Computed values

formula  case  method  remark  binding energy of H relative to interstitial H at 5.8 Å into the amorphous ZrO2, positive for bound, E_F at the a-ZrO2 VBM [eV]  H dissociation energy to interstitial H 5.8 Å into a-ZrO2, E_F at mid-gap of a-ZrO2 [eV]
oxygen vacancy with incorporated hydrogen near the interface between amorphous ZrO2 and the amorphous Al2O3 beneath it  at a depth of 1.8 Å in amorphous ZrO2 from interface 1  hybrid DFT (HSE06)  one site in one model; a lower structure may be missing; the passivant doesn't stay bonded at the defect; its depth differs with its charge; not checked against measurements  -1.20  -1.20